Calculated properties

1. amorphous form of Ga2O3, O atom (neighbours Ga at 1.85 Å (which has 4 O), Ga at 1.94 Å (4 O), Ga at 1.99 Å (5 O)), quenched structure 3, no defects, broadening of 1 eV, energy axis shifted so the ZnO peak matches experiment: r2SCAN with half a core hole (remark: not checked against measurements; a learned potential made the glass) maximum cross-section σ_max of the 1st of 3 O K-edge absorption peaks 1.36 Mb, cross section at the 2nd of 3 maxima in the O K-edge NEXAFS 1.07 Mb, absolute height of the 3rd of 3 oxygen K-edge absorption peaks 0.86 Mb
2. Si3N4, struck N lattice atom, β-Si3N4 structure, PKA off the threefold axes with 3 Si neighbors, 182-atom supercell, 0 K, recoil direction ~3° from [-1010] and 55° from the direction to a bonded neighbor, impact parameter 0.5 Å with the N atom 4.1 Å ahead, single trajectory, PKA energy 17.2 eV: DFT (r2SCAN) (remark: not checked against measurements) total formation energy of the relaxed residual defects 10.36 eV
3. tetragonal (P42/nmc) phase of Hf0.25Zr0.75O2 doped with Gd on 12.5% of cation sites, with 3.12% of the O sites vacant for charge compensation, no applied stress, one SQS realization with cell contents Zr21Hf7Gd4O62: DFT (r2SCAN) (remark: not checked against measurements; the tetragonal cell is distorted, and is tetragonal only on average) min(a_pc, b_pc, c_pc) 5.146 Å, intermediate axis length of the pseudocubic unit cell 5.149 Å, largest pseudocubic lattice parameter 5.180 Å
4. amorphous form of InGaZnO4, Ga atom (bonded to 5 O at 1.89 to 1.99 Å), non-defective cell, melt-quench realization 7: r2SCAN with semicore states (remark: such values missed their lab check; a learned potential made the glass) ⁷¹Ga quadrupole coupling constant (C_Q) -16.1 MHz
5. reaction Ru(EtCp)(dmpd)* → Ru(CH3C(CH)CHC(CH2)CH3)(EtCp)* + H* on Ru(0001) precovered with 5.0 H per nm², 1.59 nm² cell, dmpd: 2,4-dimethylpentadienyl: optB88-vdW//rev-vdW-DF2 (remark: the same calculation in rev-vdW-DF2 missed its lab check on clean surfaces' barriers; the search may have missed a lower arrangement of the layer; any barrier to entering the layer is left out) apparent activation barrier, referenced to the gas-phase reactant -0.83 eV
6. BaTiO3 with the perovskite structure, (001) film clamped to the lattice of SrMoO3, space group Cm, pseudocubic axes a ≤ b, single domain at 0 K and fixed strain: DFT (PBEsol) (remark: the same calculation in r2SCAN+rVV10 missed its lab check; the cell is polar, so this may be a frozen ferroelectric's response) avg. static dielectric constant κ 104, out-of-plane ε(0) 32.2, static ε_r (E ∥ a) 140, b-axis static k value 140, total (ionic + electronic) dielectric constant in the c direction 32.2
7. monoclinic HfO2, W interstitial defect: DD-RSH-CAM (remark: a lower state may be missing; this method missed its lab check on levels) zero-phonon line (ZPL) for hole capture at q = +2 3.89 eV, structural relaxation energy after a defect of charge +2 captures a hole 0.96 eV, average phonon energy for hole capture in charge state +2 61 meV, lower bound on the Huang–Rhys factor S for hole capture in charge state +2 15.6, classical activation energy for non-radiative capture of a hole by the defect with charge +2 2.24 eV, peak emission energy E_em for hole capture at charge +2 (if radiative) 2.93 eV
8. gas-phase dissociative electron attachment e⁻ + ZnCp2 → ZnCp + Cp⁻: PBE0-D3(BJ)//ωB97X-D3(BJ) (remark: not checked against measurements) thermochemical threshold at 0 K 0.71 eV
9. 180° wall between polar domains on the (10-10) plane of wurtzite GaP, IDB* zigzag inversion domain boundary, -3% biaxial strain perpendicular to the c axis: DFT (PBEsol) (remark: not checked against measurements; sensitive to the k-mesh) domain wall formation energy (DWE) 282.2 mJ/m²
10. GeSi3 (P-4m2), Au at the Si position, ordered alloy, host site 2g (neighbors: 2 × Si, 2 × Ge, ⟨d⟩ = 2.38 Å): DD-RSH-CAM nearest-neighbor Au-Si distance (charge state +1) 2.43 Å, displacement of Au from the lattice site in charge state +1 0.07 Å, nearest-neighbor Au-Si distance (charge state 0) 2.38 Å, displacement of Au from the lattice site in charge state 0 0.19 Å, nearest-neighbor Au-Si distance (charge state -1) 2.37 Å, displacement of Au from the lattice site in charge state -1 0.15 Å
11. SiO2/Si0.75Ge0.25(110) stack with the Si0.75Ge0.25 coherently strained to silicon, O atom (bonded to 2 Si at 1.61 to 1.64 Å with an angle of 137°; 2.6 Å from the defect's centre; 5.4 Å into the amorphous SiO2 from the interface) at an O vacancy (charge 0; 4.7 Å into the amorphous SiO2 from the interface) in a stack: HSE06 ΔSCF (remark: atoms' shifts narrowly missed their lab check; one small model of the interface) ΔBE(O 1s) vs. the interior mean of defect-free amorphous SiO2 -0.11 eV
12. In-Ga-Zn oxide (amorphous, 1:3:2 metal atomic ratio), H atom (neighbours Ga at 1.55 Å (which has 4 O); nearest O at 2.33 and 2.43 Å) at interstitial H (charge -1; as H on metal; nearest metals Ga at 1.5 Å, Zn at 2.6 Å, Ga at 3.0 Å, Ga at 3.0 Å and Ga at 3.1 Å): DFT (r2SCAN) (remark: such values missed their lab check, which had only other elements; a learned potential made the glass; usually not the lowest form at this charge) C_Q(²H) 0.077 MHz, EFG tensor asymmetry 0.07
13. the (50-52) twin boundary in WC-type TaN: DFT (r2SCAN) (remark: a lower structure may exist) nearest-neighbor N-N distance (shortest) 2.65 Å, minimum N-Ta distance 2.01 Å, nearest-neighbor Ta-Ta distance (shortest) 2.67 Å
14. a Si dangling bond (backed by two Ge and one Si) near the interface of HfO2/SiO2 on Si0.75Ge0.25(001) strained to Si, 0.6 Å into the Si0.75Ge0.25 from interface 4, the lower (001) face of Si0.75Ge0.25 against SiO2, total charge 0, reaction: Si• + H2 → Si-H + H: DFT (r2SCAN) (remark: one path at one site in one model; the released atom ends up bonded, not free; an end point may not be fully relaxed; the path dips below its end; the same calculation in HSE06 missed its lab check) reverse activation energy 0.42 eV, total-energy change from initial to final state 0.57 eV
15. baddeleyite (ZrO2), Ti at the Zr position, charge +1, spin 1/2, about C1 symmetry, nucleus: O with 3 Zr at 2.05 to 2.14 Å, 2.74 Å from the atom with the most spin: r2SCAN on HSE06 geometries (remark: a lower, rearranged state exists) ¹⁷O NQCC -0.60 MHz, atomic spin population (Voronoi partitioning) 0.032 electrons
16. Cu (Fm-3m), free-standing (110) slab, 0.76 nm thick,, slab of 6 atomic layers, ordered H adlayer (5.5 atoms/nm²) on the top surface, 300 K, transport along [1-10]: PBEsol on rescaled r2SCAN geometries (remark: not checked against measurements) ballistic electrical conductance per unit width with a rigid -0.2 eV shift of the Fermi level 8.07 G₀/nm, ballistic electrical conductance per unit width with a rigid -0.1 eV shift of the Fermi level 7.54 G₀/nm, ballistic electrical conductance per unit width with a rigid +0.1 eV shift of the Fermi level 7.38 G₀/nm, ballistic electrical conductance per unit width with a rigid +0.2 eV shift of the Fermi level 7.33 G₀/nm
17. α-Al2O3, F at the O position, 1E20 defects/cm3 of charge -1, F shifted off its lattice site (interstitial-like, adjacent vacancy), no phonon scattering by carriers, direction-averaged: HSE06 (partly with r2SCAN force constants) + T-matrix and Boltzmann transport (remark: the same calculation in r2SCAN missed its lab check on dopants that give free carriers; the defect's scattering is probably a little low) lattice contribution to thermal conductivity at 300 K including boundary scattering with L_b = 20 nm 10.3 W/(m·K), lattice contribution to thermal conductivity at 300 K including boundary scattering with L_b = 100 nm 15.2 W/(m·K), lattice contribution to thermal conductivity at 300 K including boundary scattering with L_b = 1000 nm 20.8 W/(m·K)
18. Si(100)-(2×1) with each dimer carrying OH on one atom and H on the other, OH always on the same side of the row, reaction O-H* + GaMe3 → O-GaMe2* + CH4 (first ligand exchange), lateral cell area of 1.18 nm²: HSE06-D3(BJ)//r2SCAN+rVV10 (remark: r2SCAN+rVV10 missed its lab check on barriers; includes a rearrangement after desorption) effective energy barrier including the desorption step (largest climb from any state to any later state) 0.90 eV
19. In-Ga-Zn oxide (amorphous, 10:1:1 metal atomic ratio), O atom (bonded to 3 In; 3.88 Å from the defect) at interstitial H (charge -1; as H on metal; nearest metals In at 1.9 Å, In at 1.9 Å, In at 2.4 Å, Zn at 2.7 Å and In at 3.0 Å): DFT (r2SCAN) (remark: not checked against measurements; a learned potential made the glass; usually not the lowest form at this charge; without the cell's charged background, about 0.2 eV higher per unit of positive charge; with the core hole its sign may differ) initial-state O 1s binding energy relative to the average for oxygen in the defect-free film 0.17 eV, initial-state contribution to the O 1s binding energy shift, referenced to the same atom with no defect present 0.05 eV
20. [1-10] symmetric tilt grain boundary with (116) boundary plane in C11b WSi2: DFT (PBEsol) (remark: not checked against measurements) GBE (grain boundary energy) 1.192 J m-2
21. ZnO, Co at the Zn position, charge 0, spin 3/2, about C3v symmetry, nucleus: O with 3 Zn at 1.97 Å and 1 Co at 1.99 Å, 1.99 Å from the atom with the most spin, mean of 4 alike: DD-PBE0 on HSE06 geometries isotropic ¹⁷O hyperfine constant A_iso -12.3 MHz, anisotropic part b of the ¹⁷O hyperfine interaction (A∥ = a_iso + 2b) -2.28 MHz, ¹⁷O NQCC 0.40 MHz, atomic spin population (Voronoi partitioning) 0.061 electrons
22. Ni(CH2CHCH)Cp adsorbed on Ni-terminated δ-Ni2Si(100) (axes b < a < c): rev-vdW-DF2 (remark: this method missed its lab check) E_form (ref. Ni(s), CH4(g), H2(g)) 7.00 eV
23. W(110) (clean surface), reaction SiH(NMe2)3 → Si(NMe2)3* + H* (SiH(NMe2)3 = tris(dimethylamino)silane) at a full inhibitor layer of (dimethylamino)trimethylsilane (bound by SiMe3(NMe2) → SiC5H14N* + ½ H2; 2.0 per nm²), cell footprint 1.48 nm², gas pressure set to 10 Pa: transition-state theory on rev-vdW-DF2//r2SCAN+rVV10 (remark: not checked against measurements; from a constrained structure, not a true saddle; with estimated vibrations) Arrhenius activation energy of the reaction from the adsorbed state at 250 °C 1.72 eV, log10(k/s⁻¹) from the adsorbed state at 250 °C -6.3, log10 of the fraction of impinging molecules that react at 250 °C -20.2
24. rhombohedral YOF (R-3m), P at the Y position: hybrid DFT (HSE06) nearest-neighbor P-O distance (charge state +2) 1.54 Å, displacement of P from the lattice site in charge state +2 0.89 Å, nearest-neighbor P-O distance (charge state 0) 1.65 Å, displacement of P from the lattice site in charge state 0 0.57 Å